| Formula | Case | Method | Remark | Core-level Si 2p3/2 binding energy (from the vacuum level of the adsorbate-free surface, calibrated to one measured line) [eV] | Core-level Si 2p3/2 binding-energy shift (relative to the substrate's own line) [eV] |
|---|---|---|---|---|---|
| amorphous SiO2 with 4.1 OH per nm² | surface Si atom (bonded to 3 O, and to O of the adsorbate; 1.8 Å below the adsorbate-free surface's top heavy atom) beside the adsorbed product of the step OH* + MeSO3H → O3SMe* + H2O, coverage 0.69 per nm² | PBEsol ΔSCF on r2SCAN+rVV10 geometries | its lab check passed, but had no case like this; one small patch, and a learned potential made the glass; the surface is metastable, as it has a lower form; the product may have lower forms | 109.07 | 0.48 |
| bare Si(100) in the p(2×2) buckled-dimer reconstruction | surface Si atom (bonded to 3 Si, and to In of the adsorbate; 0.3 Å below the adsorbate-free surface's top heavy atom; one of 2 alike) beside reacted InMe3 (split into CH3In (on Si) and 2 × CH3 (on Si)), adsorbate coverage of 0.85 per nm² | PBEsol ΔSCF on r2SCAN+rVV10 geometries | its lab check passed, but had no case like this; other products may be lower | 104.23 | -0.11 |